Simulation summary

At the HSE06 (partly with r2SCAN force constants) + T-matrix and Boltzmann transport level, La_Al in zinc blende AlP (#216) (charge q = 0, n_def = 1×10²⁰ cm⁻³) (remark: the same calculation in r2SCAN missed its lab check; from a small supercell, whose images affect the defect strongly) shows an average rate of phonon scattering by defects at 1 THz from bond-stiffness changes alone of 1.6 ns⁻¹, an average rate of phonon scattering by defects at 1.5 THz from bond-stiffness changes alone of 19 ns⁻¹, an average rate of phonon scattering by defects at 2 THz from bond-stiffness changes alone of 500 ns⁻¹, an average rate of phonon scattering by defects at 3 THz from bond-stiffness changes alone of 90 ns⁻¹, an average rate of phonon scattering by defects at 4 THz from bond-stiffness changes alone of 100 ns⁻¹ and an average rate of phonon scattering by defects at 6 THz from bond-stiffness changes alone of 63 ns⁻¹.

According to HSE06 (partly with r2SCAN force constants) + T-matrix and Boltzmann transport, Ru_i in Si-I (neutral charge state, spin moment 2 μ_B, defect density 1×10²⁰ cm⁻³) (remark: the same calculation in r2SCAN missed its lab check; leaves out scattering by the defect's spin or reorientation; from a small supercell, whose images affect the defect strongly) has an average rate of phonon scattering by defects at 1 THz from bond-stiffness changes alone of 0.0072 ns⁻¹, an average rate of phonon scattering by defects at 1.5 THz from bond-stiffness changes alone of 0.038 ns⁻¹, an average rate of phonon scattering by defects at 2 THz from bond-stiffness changes alone of 0.15 ns⁻¹, an average rate of phonon scattering by defects at 3 THz from bond-stiffness changes alone of 3.1 ns⁻¹, an average rate of phonon scattering by defects at 4 THz from bond-stiffness changes alone of 35 ns⁻¹ and an average rate of phonon scattering by defects at 6 THz from bond-stiffness changes alone of 48 ns⁻¹.

According to HSE06 (partly with r2SCAN force constants) + T-matrix and Boltzmann transport, Na_In in rhombohedral ZnInGaO4 (#160) (modeled as ordered, uncharged defects at 1E20/cm³) (remark: the same calculation in r2SCAN missed its lab check; the real, disordered material conducts heat much less well) has an average rate of phonon scattering by defects at 0.5 THz from bond-stiffness changes alone of 0.11 ns⁻¹, an average rate of phonon scattering by defects at 1 THz from bond-stiffness changes alone of 2.1 ns⁻¹, an average rate of phonon scattering by defects at 1.5 THz from bond-stiffness changes alone of 15 ns⁻¹, an average rate of phonon scattering by defects at 2 THz from bond-stiffness changes alone of 88 ns⁻¹, an average rate of phonon scattering by defects at 3 THz from bond-stiffness changes alone of 93 ns⁻¹ and an average rate of phonon scattering by defects at 4 THz from bond-stiffness changes alone of 130 ns⁻¹.

At the r2SCAN + T-matrix and Boltzmann transport level, K_Si in β-Si3N4 (charge state -3, off-site K (interstitial–vacancy-like), free-carrier scattering neglected, defect concentration 1×10²⁰ cm⁻³) (remark: this method missed its lab check on dopants that give free carriers; the defect's scattering is probably a little low; this method makes the pure crystal's conductivity far too high; rough, as a distortion around the defect is nearly unstable) shows an average rate of phonon scattering by defects at 2 THz from bond-stiffness changes alone of 1.4 ns⁻¹, an average rate of phonon scattering by defects at 3 THz from bond-stiffness changes alone of 29 ns⁻¹, an average rate of phonon scattering by defects at 4 THz from bond-stiffness changes alone of 42 ns⁻¹, an average rate of phonon scattering by defects at 6 THz from bond-stiffness changes alone of 190 ns⁻¹, an average rate of phonon scattering by defects at 8 THz from bond-stiffness changes alone of 240 ns⁻¹ and an average rate of phonon scattering by defects at 12 THz from bond-stiffness changes alone of 210 ns⁻¹.

According to PBEsol (partly with r2SCAN force constants) + T-matrix and Boltzmann transport, Ni_Ga in beta-Ga2O3 (#12) (octahedral Ga site, +1 charge state, free-carrier scattering neglected, defect concentration 1×10²⁰ cm⁻³) (remark: the same calculation in r2SCAN missed its lab check on dopants that give free carriers; the defect's scattering is probably a little low; the change in the bonds probably reaches beyond the atoms calculated) has an average rate of phonon scattering by defects at 1.5 THz from bond-stiffness changes alone of 0.92 ns⁻¹, an average rate of phonon scattering by defects at 2 THz from bond-stiffness changes alone of 3.6 ns⁻¹, an average rate of phonon scattering by defects at 3 THz from bond-stiffness changes alone of 11 ns⁻¹, an average rate of phonon scattering by defects at 4 THz from bond-stiffness changes alone of 35 ns⁻¹ and an average rate of phonon scattering by defects at 6 THz from bond-stiffness changes alone of 68 ns⁻¹.

At the r2SCAN + T-matrix and Boltzmann transport level, P_i in wurtzite AlN (#186) (1×10²⁰ cm⁻³ of defects in the +5 charge state, neglecting phonon-carrier scattering) (remark: this method missed its lab check on dopants that give free carriers; the defect's scattering is probably a little low; its structure depends on the supercell's size) shows an average rate of phonon scattering by defects at 2 THz from bond-stiffness changes alone of 1.3 ns⁻¹, an average rate of phonon scattering by defects at 3 THz from bond-stiffness changes alone of 8.7 ns⁻¹, an average rate of phonon scattering by defects at 4 THz from bond-stiffness changes alone of 38 ns⁻¹, an average rate of phonon scattering by defects at 6 THz from bond-stiffness changes alone of 200 ns⁻¹, an average rate of phonon scattering by defects at 8 THz from bond-stiffness changes alone of 270 ns⁻¹ and an average rate of phonon scattering by defects at 12 THz from bond-stiffness changes alone of 370 ns⁻¹.

According to HSE06 (partly with r2SCAN force constants) + T-matrix and Boltzmann transport, N_i in wurtzite ZnO (charge state +1, 2 unpaired electrons, free-carrier scattering neglected, defect concentration 1 × 10²⁰ cm⁻³) (remark: the same calculation in r2SCAN missed its lab check on dopants that give free carriers; the defect's scattering is probably a little low; leaves out scattering by the defect's spin or reorientation; from a small supercell, whose images affect the defect strongly) has an average rate of phonon scattering by defects at 1.5 THz from bond-stiffness changes alone of 1.2 ns⁻¹, an average rate of phonon scattering by defects at 2 THz from bond-stiffness changes alone of 6.1 ns⁻¹, an average rate of phonon scattering by defects at 3 THz from bond-stiffness changes alone of 61 ns⁻¹ and an average rate of phonon scattering by defects at 4 THz from bond-stiffness changes alone of 56 ns⁻¹.